Computed values

At the transition-state theory on r2SCAN+rVV10 level, the reaction N-H* + HfCp(OMe)3 → N-Hf(C5H5)(OMe)2* + MeOH (HfCp(OMe)3 = (cyclopentadienyl)trimethoxohafnium) on amorphous Si3N4 with 4.3×10¹⁴ cm⁻² NH2 and 4.3×10¹⁴ cm⁻² NH (1.16 nm² cell, gas at 10 Pa) (remark: this method missed its lab check on sticking probabilities; its edge-sharing tetrahedra may be unusually reactive; one patch of a glass that a learned potential made; the slab has a lower form) shows a log10 of the net rate per site in s⁻¹, ignoring competing reactions (150 °C) of 0.8, a log10 of the net rate per site in s⁻¹, ignoring competing reactions (250 °C) of 0.2, a log10 of the net rate per site in s⁻¹, ignoring competing reactions (350 °C) of -0.5 and a log10 of the net rate per site in s⁻¹, ignoring competing reactions (450 °C) of -1.2.
At the DFT-PBEsol level, fcc Cu Σ5 (210)[001] symmetric tilt grain boundary with Cl segregant (1.17 solute atoms per nm²) (remark: the same calculation in r2SCAN missed its lab check) shows a segregation energy from its most stable site in bulk Cu (negative if bound) (most stable site) of -1.08 eV.
According to r2SCAN + Boltzmann transport with a constant relaxation time, Zn3Y [Pnma] (r2SCAN structure, axes b < a < c) (remark: this method missed its lab check on Hall coefficients for a constant mean free path) has an ordinary weak-field Hall coefficient at 295 K (negative if electron-like) (field along a) of 5.59 ×10⁻¹⁰ m³/C, an ordinary weak-field Hall coefficient at 295 K (negative if electron-like) (field along b) of 1.15 ×10⁻¹⁰ m³/C, an ordinary weak-field Hall coefficient at 295 K (negative if electron-like) (field along c) of 4.86 ×10⁻¹⁰ m³/C and an ordinary weak-field Hall coefficient at 295 K (negative if electron-like) (averaged over directions) of 3.87 ×10⁻¹⁰ m³/C.
According to rev-vdW-DF2, an ordered monolayer of the amine C18H39N (R-NH2 → RNH2*, R = octadecyl) on bare W(110) (remark: not checked against measurements; a small difference, which magnifies errors) has a reaction energy per added molecule (on going from 3.54 to 4.04 per nm², negative if favourable) of -1.9 eV and a reaction energy per added molecule (on going from 4.04 to 4.72 per nm², negative if favourable) of -2.4 eV.
According to PBEsol ΔSCF on r2SCAN+rVV10 geometries, a C atom (in C12H34HfN4; bonded to 3 H and N; C-N 1.48 Å; one of 3 alike) of reacted Hf(NEtMe)4 (turned into C12H34HfN4 (with H2 from the slab, on O)) on α-cristobalite SiO2(101) with 4.9 single silanols per nm² (coverage 0.61 per nm²) (remark: not checked against measurements; other products may be lower) has a core-level C 1s binding-energy shift (relative to C bonded to 3 H and N in gaseous Hf(NEtMe)4) of 0.60 eV.
According to r2SCAN+rVV10 on rescaled rev-vdW-DF2 geometries, substitutional Ru on one Al site 4.0 Å below the Al-terminated Al3Ta(110) surface (remark: the same calculation in rev-vdW-DF2 missed its lab check on pure metals) has a substitution energy (Ru taken from solid Ru, Al returned to solid Al) of 1.34 eV.
At the HSE06 on r2SCAN geometries level, an O atom (bonded to 2 In and 1 Ga; 3.92 Å from the defect) at interstitial H (charge -1; as a hydroxyl; nearest metals Zn at 2.4 Å, Ga at 2.5 Å, In at 2.7 Å, In at 2.7 Å and In at 2.7 Å) in amorphous In-Ga-Zn oxide (In:Ga:Zn = 2:1:3) (remark: such values missed their lab check; a learned potential made the glass; metals trap two of the electrons, and in HSE06 such forms are almost never as stable as charge +1; includes a lasting rearrangement of the glass) shows a quadrupole coupling C_Q of ¹⁷O of 4.91 MHz.
At the rev-vdW-DF2 level, dmbd adsorbed on Ru(0001) (dmbd: 2,3-dimethylbutadiene) shows a shortest bond from adsorbate C to surface Ru of 2.16 Å, a shortest bond from adsorbate H to surface Ru of 1.92 Å, a C-H bond length within the adsorbate of 1.16 Å and a longest C-C bond length within the adsorbate of 1.51 Å.
According to harmonic transition-state theory on rev-vdW-DF2, the reaction Ru(acac)2(CO)* → Ru(acac)2* + CO* on Al-terminated RuAl(100) (acac: acetylacetonate) (remark: this method missed its lab check on barriers; the saddle has no imaginary mode on a rigid slab) has a log10 of the forward rate constant in s⁻¹ (200 °C) of -3.0, a log10 of the forward rate constant in s⁻¹ (300 °C) of -0.3, a log10 of the forward rate constant in s⁻¹ (400 °C) of 1.6 and a log10 of the backward rate constant in s⁻¹ (300 °C, per site at unit coverages) of 5.6.
At the r2SCAN+rVV10 level, the reaction O-H* + Hf(MeCp)2Me(OMe) → O-Hf(MeCp)2(OMe)* + CH4 (first ligand exchange) on hydroxylated monoclinic HfO2(-111), with 2.3 terminal OH and 2.3 bridging OH per nm² (1.31 nm² cell) shows a zero-point correction to the adsorption energy before reaction of 0.05 eV.
At the RPBE level, the complex formed by an oxygen-on-nitrogen substitution and a vacancy on the nitrogen sublattice (O(N)–V(N)) in theta-tantalum nitride [P-6m2] (in the lowest form on its migration path) (remark: a rival form or path lies close; not checked against measurements) shows a relaxation volume of 0.5 Å³.
At the PBE0-D3(BJ)//ωB97X-D3(BJ) level, the gas-phase dissociative electron attachment e⁻ + GaMeEt → GaEt + CH3⁻ (remark: not checked against measurements) shows a thermochemical threshold energy at 0 K of 1.58 eV.
At the r2SCAN+rVV10 level, a TiO2/ZrO2 superlattice (anatase structure, (001) orientation) (2 and 2 cation planes in turn, stress-free, space group P21/m, the ideal anatase cell's axes a ≤ b) (remark: not checked against measurements) shows a lattice constant a of 3.844 Å, a lattice constant b of 3.916 Å, a lattice constant c of 10.136 Å, a volume per formula unit of 38.08 Å³ and a largest deviation of a cell angle from 90° of 3.4 degrees.
At the hybrid DFT (HSE06) level, a rhenium-on-tungsten substitution (Re(W)) in 2H-tungsten disulfide [P6_3/mmc] shows an emission width at 300 K (hole capture at charge 0) of 0.28 eV.
At the ωB97M-V//ωB97X-D3(BJ) level, the dissociative attachment process e + WOCl4 → O⁻ + WCl4 in the gas phase (remark: not checked against measurements; unsure, as CCSD(T) disagrees) shows a thermochemical threshold energy at 0 K of 4.35 eV.
At the PBEsol (partly with r2SCAN force constants) + T-matrix and Boltzmann transport level, Sc on In's site in bixbyite In2O3 [Ia-3] (C2-symmetric In site, neutral, 1e20 defects/cm³) (remark: the same calculation in r2SCAN missed its lab check) shows a mean phonon-defect scattering rate (0.5 THz) of 0.0066 ns⁻¹, a mean phonon-defect scattering rate (1 THz) of 0.10 ns⁻¹, a mean phonon-defect scattering rate (1.5 THz) of 0.50 ns⁻¹, a mean phonon-defect scattering rate (2 THz) of 1.6 ns⁻¹, a mean phonon-defect scattering rate (3 THz) of 9.1 ns⁻¹ and a mean phonon-defect scattering rate (4 THz) of 27 ns⁻¹.
According to scalar-relativistic MP2, a single gas-phase pair of neutral Cr and Xe atoms (lowest electronic state found, relative to the separate atoms) (remark: not checked against measurements) has an interaction energy (1 Å apart) of 177.9 eV, an interaction energy (1.1 Å apart) of 116.5 eV, an interaction energy (1.2 Å apart) of 79.18 eV, an interaction energy (1.3 Å apart) of 54.04 eV, an interaction energy (1.4 Å apart) of 36.55 eV and an interaction energy (1.5 Å apart) of 24.86 eV.
According to DFT (r2SCAN), iridium (Ir) [Fm-3m] (in tension along [100], other stresses relaxed) (remark: past the first instability in r2SCAN) has a stiffness of the softest long-wavelength acoustic wave (at 12.5% tensile strain) of 93.2 GPa, a stiffness of the softest long-wavelength acoustic wave (at 15% tensile strain) of 62.3 GPa and a stiffness of the softest long-wavelength acoustic wave (at 17.5% tensile strain) of 28.7 GPa.
According to optB88-vdW//rev-vdW-DF2, Si-terminated hexagonal MoSi2(10-11) with adsorbed MoOCl4 (remark: the same calculation in rev-vdW-DF2 missed its lab check) has an adsorption energy (negative if bound) of -3.27 eV and a formation energy (against Mo(s), HCl(g), H2O(g) and H2(g)) of -4.42 eV.
According to optB88-vdW//rev-vdW-DF2, the (11-20) surface of VSi2 [P6222] (outer planes as cut: VSi2/V2Si2/Si2/VSi2 at depths of 0.0/1.1/1.2/2.3 Å) (remark: not checked against measurements) has a work function of 4.5 eV. In the lab, VSi2 (P6222) shows a work function of 3.2 eV (298 K).
At the DD-PBE0 on HSE06 geometries level, the complex formed by a nitrogen-on-carbon substitution and a vacancy on the carbon sublattice (N(C)–V(C)) in zinc-blende silicon carbide (3C polytype, charge 0, spin 1/2, about Cs symmetry, nucleus: C with 4 Si at 1.87 to 2.02 Å, 3.43 Å from the atom with the most spin, mean of 2 alike) shows an isotropic ¹³C hyperfine coupling a of 40.8 MHz, an axial ¹³C hyperfine coupling b (A∥ = a + 2b) of 4.70 MHz and a net spin on the atom (in its Voronoi cell) of 0.050 electrons.
At the r2SCAN with semicore states level, a Zn atom (bonded to 4 O at 1.93 to 2.04 Å) in a-InGaZnO (In:Ga:Zn = 1:2:1) (defect-free, quenched sample 1) (remark: such values missed their lab check; a learned potential made the glass) shows a quadrupole coupling C_Q of ⁶⁷Zn of 35.2 MHz.
At the detailed balance with unit sticking on rev-vdW-DF2 level, the HfBr4/HfSi(210) adsorption system (Si-terminated surface, crystal axes chosen so that b < c < a) (remark: this method missed its lab check on binding energies) shows a log10 of the desorption rate constant in s⁻¹ (200 °C) of -11.3, a log10 of the desorption rate constant in s⁻¹ (300 °C) of -6.2 and a log10 of the desorption rate constant in s⁻¹ (400 °C) of -2.8.
According to a collision-limit estimate on ωB97M(2)//PBE0-D3(BJ), the gas-phase reaction GaMe3(OH2) → GaMe3 + H2O (remark: not checked against measurements; at the collision or kT/h limit) has a log10 of an upper bound on the high-pressure rate constant in s⁻¹ (400 °C) of 13.1.